r²SCAN run on Ba3Tm2O6 (I4/mmm, no. 139) (remark: 4f moments left out) finished: net magnetic moment μ = 0.00 μB/atom
r²SCAN+rVV10 run on Zn2SiTe4 (I-4, no. 82) finished: hydrogenic donor binding energy = 51.3 meV, orbit radius of a donor electron in the hydrogenic model = 12.5 Å, effective static dielectric constant seen by a point charge = 11.3
RPBE run on Co2MnSb(111) (P4/mmm, no. 123), slab: large finished: H adsorption energy (RPBE) = -0.52 eV, S adsorption energy (RPBE) = -1.51 eV, RPBE adsorption energy of H relative to that of S = 0.99 eV
r²SCAN run on NbSn2(10-12) (P6222, no. 180) finished: surface formation energy = 1.20 J m-2